First-principles data

Crystal	Symmetry	Case	Method	Remark	Result
WPtAg	P4/nmm	(001) in-plane biaxial strain of -2.4%	PET-OMat-S (machine-learned potential)	-	energy relative to the unstrained cell 20.03 meV/atom; mean in-plane stress, positive in tension -8.510 GPa
NaAuBaTeSe	P2	under uniaxial strain of -1.6% in the [010] direction	DFT-PBEsol	-	energy relative to the unstrained cell 0.489 meV/atom; uniaxial stress, positive in tension -0.307 GPa
CuGaCl₄	I-4	(001) in-plane biaxial strain of +2%	MACE-MPA-0 (machine-learned potential)	doubtful: it relaxed to a cell whose proportions differ from the given one's by over 8%	energy relative to the unstrained cell 0.453 meV/atom; mean in-plane stress, positive in tension 0.116 GPa
ordered Ga₀.₇₅Al₀.₂₅N	R3m	+1.6% strain along the [11-20] axis, no transverse cell relaxation	DFT-PBEsol	-	energy relative to the unstrained cell 3.217 meV/atom; uniaxial stress, positive in tension 5.705 GPa
CuAg₂C₃N₃S₃	Cm	(001) in-plane biaxial strain of +2.4%	PET-OMAD-S (machine-learned potential)	-	energy relative to the unstrained cell 3.547 meV/atom; mean in-plane stress, positive in tension 1.145 GPa
HfTa₂WO₁₀	P4mm	shear strain of +3.6% between the [110] and [001] directions	r²SCAN+SOC	-	energy relative to the unstrained cell 1.107 meV/atom; shear stress 0.784 GPa
Cs₂TlCl₃	Immm	(001) in-plane biaxial strain of -1.5%	DFT-r2SCAN	-	energy relative to the unstrained cell 1.447 meV/atom; mean in-plane stress, positive in tension -0.400 GPa
Tl₂Ga₂Se₃Te	R3m	(0001) in-plane biaxial strain of +2.4%	r²SCAN+D3(BJ)	-	energy relative to the unstrained cell 8.043 meV/atom; mean in-plane stress, positive in tension 1.780 GPa
rock-salt NaF	Fm-3m	+1.5% biaxial strain in the (111) plane	DFT (LDA)	-	energy relative to the unstrained cell 1.465 meV/atom; mean in-plane stress, positive in tension 1.509 GPa
BeCdSeTe	Pmm2	(100) in-plane biaxial strain of +0.5%	r²SCAN+D3(BJ)	-	energy relative to the unstrained cell 0.460 meV/atom; mean in-plane stress, positive in tension 0.578 GPa
alpha-quartz GeO2	P3121	+1.5% biaxial strain in the (0001) plane	PET-OMAD-S (machine-learned potential)	-	energy relative to the unstrained cell 1.227 meV/atom; mean in-plane stress, positive in tension 0.948 GPa
platinum(II) sulfide (PtS)	P4₂/m	-4.5% strain along the [110] axis, no transverse cell relaxation	r²SCAN+rVV10	-	energy relative to the unstrained cell 28.78 meV/atom; uniaxial stress, positive in tension -12.47 GPa
Ge2Si	I-4m2	+3% shear strain between [001] and [110]	Tersoff (force field)	-	energy relative to the unstrained cell 4.177 meV/atom; shear stress 2.059 GPa
WC-type niobium nitride	-	shear strain of +1.5% between the [11-20] and [1-100] directions	SevenNet-l3i5 (machine-learned potential)	-	energy relative to the unstrained cell 1.130 meV/atom; shear stress 2.164 GPa
Rb₂Ca₂SbBi	P4mm	under uniaxial strain of -1.5% in the [100] direction	r²SCAN+D4	-	energy relative to the unstrained cell 0.990 meV/atom; uniaxial stress, positive in tension -0.507 GPa
Mg₂In₂O₅	R3m	under uniaxial strain of -1.5% in the [0001] direction	PBEsol+D3(BJ)	-	energy relative to the unstrained cell 1.421 meV/atom; uniaxial stress, positive in tension -2.339 GPa
orthorhombic cesium lead bromide	-	under uniaxial strain of +2.4% in the [100] direction	PET-OMAD-S+D3(BJ) (machine-learned potential)	-	energy relative to the unstrained cell 0.925 meV/atom; uniaxial stress, positive in tension 0.352 GPa
InGa5P3Sb3	P3m1	-3% biaxial strain in the (11-20) plane	DFT-PBEsol	-	energy relative to the unstrained cell 15.48 meV/atom; mean in-plane stress, positive in tension -3.242 GPa
ZrSi₂CGe₂	Imm2	(100) in-plane biaxial strain of +1.5%	HISS	doubtful	energy relative to the unstrained cell 7.014 meV/atom
cubic perovskite KTO	-	shear strain of +2.4% between the [001] and [110] directions	SCAN	-	energy relative to the unstrained cell 2.503 meV/atom; shear stress 2.628 GPa
Ba₂InO₃F	P4/nmm	(001) in-plane biaxial strain of -2%	PET-OMAD-S (machine-learned potential)	-	energy relative to the unstrained cell 6.832 meV/atom; mean in-plane stress, positive in tension -3.293 GPa
IrRhZnAl	F-43m	(110) in-plane biaxial strain of -1.6%	SevenNet-l3i5 (machine-learned potential)	-	energy relative to the unstrained cell 6.821 meV/atom; mean in-plane stress, positive in tension -5.210 GPa
GeSi4C4Sn	I-4	+0.75% uniaxial strain along [001]	DFT-r2SCAN	-	energy relative to the unstrained cell 0.554 meV/atom; uniaxial stress, positive in tension 1.815 GPa
Ga₂CS	I-42d	(100) in-plane biaxial strain of -2.4%	DFT (LDA)	-	energy relative to the unstrained cell 11.07 meV/atom; mean in-plane stress, positive in tension -4.799 GPa